Calculated properties

Calculations on Be2(BO3)Br in C2 with r2SCAN+rVV10 yield a formation energy of -2.51 eV per atom.
Calculations on NbSBr in F-43m (no spin) with r2SCAN+rVV10 yield a calculated band gap of 0.00 eV.
With rev-vdW-DF2, we obtain for HgIBr (mercury(II) bromide iodide) in Cmc21 a formation energy of -0.33 eV per atom.
Calculations on Bi2Pb3Ca8Na2 in I4/mmm with DFT (PBE) yield a magnetic moment of 0.00 μB per atom.
Calculations on Ba2FeGe2O7 in P-421m with hybrid DFT (HSE06) yield a mean altermagnetic splitting in HSE06 of 0.000 eV.
Calculations on SrB2O4 (strontium metaborate) in C2/c with DFT (PBE) yield a magnetic moment of 0.00 μB per atom.
Calculations on HBr2 in C2/m with hybrid DFT (HSE06) yield a calculated band gap of 3.31 eV.
With r2SCAN+U, we obtain for pseudobrookite ferric titanate a shear modulus of 72.7 GPa and a Young's modulus of 193 GPa.
Calculations on Rh3Co in Pm-3m with DFT (r2SCAN) yield a formation energy of 0.02 eV per atom.
With DFT (PBE), we obtain for USi in Imma a volume of 18.1 Å³ per atom.
Calculations on Hf3GeO8 in P-43m with hybrid DFT (HSE06) yield a calculated least direct gap of 6.14 eV, a calculated band gap with spin-orbit coupling of 6.11 eV, a density of 9.58 g/cm³ and an energy above competing phases of 16 meV/atom.
With HSEsol, we obtain for Ag2BaAs2 in I4/mmm a formation energy of -0.59 eV per atom.
With r2SCAN+rVV10, we obtain for HgNa4P2 in R-3m a magnetic moment of 0.00 μB per atom.
With DFT (r2SCAN), we obtain for NaBa2Cd6 in I41/amd a magnetic moment of 0.00 μB per atom.
Calculations on BaPdSe2O6 in C2/c with r2SCAN+rVV10 yield a shear modulus of 13 GPa and a Young's modulus of 36 GPa.
With DFT (r2SCAN), we obtain for LiTl2 in I4/mmm a magnetic moment of 0.00 μB per atom.